DFT results

We ran HISS on a near-interface carbon interstitial in SiO2/4H-SiC(1-100) (2.4 Å into 4H-SiC from interface 1, bonded to 1 C + 2 Si at charge +2 and to 1 C + 3 Si at charge -2) (remark: one site in one model; the defect moves or rebonds away from this site; its depth differs with its charge; the same calculation in HSE06 missed its lab check) and found that its effective correlation energy U (charge +1) is 0.76 eV, its effective correlation energy U (charge 0) is 1.07 eV and its effective correlation energy U (charge -1) is 0.53 eV.